BSG (Si30B8O72, B:Si = 4:15), one triplet O2 molecule, at one cell's lowest site, centred 3.13 Å from the nearest atom of the undisturbed glass, closest contact O to B 3.00 Å, at rest | r2SCAN+rVV10 (remark: the glass is a bond-switching model; the search can miss sites where the gas takes an electron or reacts) | highest harmonic frequency of the guest (host atoms fixed): 1640 cm^-1 | 2nd highest guest harmonic frequency in the frozen-host approximation: 100 cm^-1 | 3rd highest harmonic frequency from the guest-only partial Hessian: 80 cm^-1 | 4th highest harmonic frequency of the guest (host atoms fixed): 60 cm^-1 | 5th highest harmonic frequency of the guest (host atoms fixed): 30 cm^-1
glassy TiSi2O6, one HCl molecule, at one cell's bottleneck, in a ring of 3 Ti, 4 Si and 7 O atoms, centred 2.14 Å from the nearest atom of the undisturbed glass, closest contact H to O 1.67 Å, at the transition state | r2SCAN+rVV10 (remark: a learned potential made the glass; for the intact gas, which may also react with the glass) | highest harmonic frequency of the guest (host atoms fixed): 2470 cm^-1 | 2nd highest guest harmonic frequency in the frozen-host approximation: 740 cm^-1 | 3rd highest harmonic frequency from the guest-only partial Hessian: 530 cm^-1 | 4th highest harmonic frequency of the guest (host atoms fixed): 240 cm^-1 | 5th highest harmonic frequency of the guest (host atoms fixed): 200 cm^-1